Computed values

Task: estimate the DFT-r2SCAN result for Nb4SnTe (P4mm, no. 99).
Answer: logarithmic moment ω_log of the Eliashberg spectral function at the r2SCAN level 11.2 meV, clean-limit London penetration depth (r2SCAN) 71 nm, clean-limit coherence length (r2SCAN) 72 nm, r2SCAN superconducting gap anisotropy on the Fermi surface 104 %, electron–phonon coupling constant times mean square phonon energy in r2SCAN 183 meV² and thermodynamic critical field Hc at 0 K 50 mT

Q: What does DFT-HSE06 give for InSe4TaTl2 (I-42m, no. 121)?
A: The calculated smallest direct gap is 2.26 eV.